Calculated properties

| Compound | Symmetry | System | Method | Remark | Result |
|---|---|---|---|---|---|
| Fe4RhPt | F-43m, No. 216 | neutral Rh on the Pt site (Rh(Pt)), supercell of 24 atoms | vdW-DF-cx | - | density of states within about 0.4 eV of the Fermi level 1.236 states/eV per atom; spin polarisation near the Fermi level 25.56 %; net spin moment of the cell 41.94 μB; largest spin moment on one atom 2.306 μB |
| Y9Al3N2 | P-3m1, No. 164 | neutral native N interstitial (N(i)), 28-atom supercell, referenced to the pure elements | HSE06 | doubtful: it includes the strain energy of another functional's geometry | formation energy -4.7 eV |
| MgLaPdSi2 | I-4m2, No. 119 | (100) facet, 8.3 Å slab | LDA | - | density of states within about 0.2 eV of the Fermi level 0.581 states/eV per atom |
| alpha-Li2O | - | substitutional Fe on the Li site (Fe(Li)), sublattice concentration 1/32 | HSE06 | - | computed gap between filled and empty levels 2.551 eV; net spin moment of the cell 3 μB; largest spin moment on one atom 2.529 μB |